Calculated properties

Ga1 Si1 Te1 (No. 166), scheme: MBD-FI, parts: layers by the tool for HSE06 with many-body dispersion → HSE06 interlayer binding energy without van der Waals correction -1.9 meV/Å^2
tetragonal bismuthyl chloride (No. 129), scheme: MBD-FI, parts: layers by HSE06 without dispersion (on r2SCAN+rVV10's structures) → HSE06 interlayer binding energy without van der Waals correction 0.0 meV/Å^2